First-principles data

| Compound | Case | Functional | Remark | Shortest Cu-Cu bond distance [Å] | Upper end of the Cu–Cu bond-length range [Å] | Length of the Cu-Cl bond to the adsorbed species [Å] |
|---|---|---|---|---|---|---|
| bare Cu(111) | surface Cu atom (bonded to 9 Cu, and to Cl of the adsorbate; 0.1 Å above the adsorbate-free surface's top heavy atom; one of 4 alike) beside reacted SiCl4 (split into Cl3Si (on Cu) and Cl (on Cu)), coverage 1.14 per nm² | r2SCAN+rVV10 | other products may be lower | 2.49 | 2.55 | 2.63 |